DFT (r2SCAN) predicts that an In atom (neighbours O at 2.06, 2.12, 2.14, 2.21 and 2.28 Å; nearest metal Ga at 3.01 Å; 2.59 Å from the defect) at an O vacancy holding one H (charge 0; as H on metal; the missing O was bonded to 3 In and 1 Zn; nearest metals Zn at 2.3 Å, In at 2.3 Å, In at 2.3 Å, In at 2.6 Å and In at 3.0 Å) in non-crystalline In–Ga–Zn oxide with [In]:[Ga]:[Zn] = 1:3:6 (remark: a learned potential made the glass; it may ionize in a larger cell; this form is never the stable one in HSE06) has a Ns↑ − Ns↓ in the atom's PAW sphere of 0.013 electrons, an on-site p spin magnetisation within the PAW radius of 0.003 electrons and a d contribution to the atomic spin moment inside the PAW sphere of 0.000 electrons.
HSE06 on r²SCAN geometries gives an In atom (neighbours O at 2.08, 2.16 and 2.25 Å; nearest metal Ga at 3.14 Å; 3.79 Å from the defect) with the most spin in its sphere at an O vacancy holding one H (charge 0; as H on metal; the missing O was bonded to 2 In, 1 Ga and 1 Zn; nearest metals Ga at 1.8 Å, Zn at 2.0 Å, In at 2.3 Å, In at 3.6 Å and In at 3.7 Å) in a-InGaZnO4 model prepared by cooling at 270 K/ps (remark: a learned potential made the glass; this form is never the stable one in HSE06) a Ns↑ − Ns↓ in the atom's PAW sphere of 0.228 electrons, an on-site p spin magnetisation within the PAW radius of 0.058 electrons and a d contribution to the atomic spin moment inside the PAW sphere of 0.007 electrons.